Simulation summary

Crystal	Case	Theory	Remark	Energy change on ligand uptake [eV]
ScF₃(100) surface at a six-coordinate site	reaction Sc* + F* + SiBr4(g) → ScBr* + SiFBr3(g) at a top Sc atom (originally bonded to 6 F), cell area 1.62 nm²	RPBE//r²SCAN+rVV10	not checked against measurements	-0.17
SrF₂ surface with (111) orientation	reaction Sr(NH2)* + F* + NH3(g) → Sr(NH2)2* + HF(g) at a top Sr atom (originally bonded to 7 F), cell area 1.29 nm²	RPBE//r²SCAN+rVV10	not checked against measurements	2.04
α-AlF₃(011̄2) at its sixfold-coordinated site	reaction Al(NH3)* + NH3(g) → Al(NH3)2* at a top Al atom (originally bonded to 6 F), cell area 1.92 nm²	HSE06-D3(BJ)//r²SCAN+rVV10	not checked against measurements; a state may be metastable	-0.12
bare α-Al2O3(0001)	reaction AlCl3* + NMe3(g) → AlCl3(NMe3)* at a top Al atom (originally bonded to 3 O), 1.37 nm² cell	ωB97M-V//r²SCAN+rVV10	not checked against measurements; a state may be metastable	1.25
GaF₃(011̄2) surface at its five-coordinated site	reaction Ga(C2H5)* + F* + C2H6(g) → Ga(C2H5)2* + HF(g) at a top Ga atom (originally bonded to 5 F), cell area 2.01 nm²	RPBE//r²SCAN+rVV10	not checked against measurements; a state may be metastable	1.25
HfF₄ surface with (1̄11) orientation	reaction Hf(OCH3)* + F* + Si(CH3)3(OCH3)(g) → Hf(OCH3)2* + SiF(CH3)3(g) at a top Hf atom (originally bonded to 6 F), cell area 1.78 nm²	ωB97M-V//r²SCAN+rVV10	not checked against measurements; a state may be metastable	-0.30
bare monoclinic ZrO2(-111)	reaction Zr(acnac)2* + Hacnac(g) → Zr(acnac)3* + H* (on O) (acnac = 4-iminopent-2-en-2-olate) at a top Zr atom (originally bonded to 6 O), 1.33 nm² cell	ωB97M-V//r²SCAN+rVV10	not checked against measurements; a state may be metastable; crowded by its periodic images; the last uptake includes an O atom's return to its site	-0.85
SnF₄ surface with (001) orientation	reaction Sn* + F* + C2H6(g) → Sn(C2H5)* + HF(g) at a top Sn atom (originally bonded to 6 F), cell area 1.65 nm²	HSE06-D3(BJ)//r²SCAN+rVV10	not checked against measurements	-0.17
MgO(100) at zero adsorbate coverage	reaction MgCl2(THF)* + THF(g) → MgCl2(THF)2* at a top Mg atom (originally bonded to 5 O), cell area 1.41 nm²	RPBE//r²SCAN+rVV10	not checked against measurements; a state may be metastable	0.72
amorphous ZrF₄ (a-ZrF₄)	reaction Zr(OCH3)3* + F* + CH3OH(g) → Zr(OCH3)4* + HF(g) at a top Zr atom (originally bonded to 6 F), cell area 1.39 nm²	HSE06-D3(BJ)//r²SCAN+rVV10	not checked against measurements; a state may be metastable; one site of one small amorphous model	0.73
pristine rutile SnO₂(110)	reaction Sn(OiPr)* + iPrOH(g) → Sn(OiPr)2* + H* (on O) at a top Sn atom (originally bonded to 5 O), cell area 1.29 nm²	r²SCAN+rVV10	not checked against measurements; a state may be metastable; sensitive to the slab's thickness	-0.20
Ni(111) with an adatom	reaction Ni(CO)* + CO(g) → Ni(CO)2* at the added Ni atom (originally bonded to 3 Ni), 1.30 nm² cell	rev-vdW-DF2//r²SCAN+rVV10	not checked against measurements	-2.14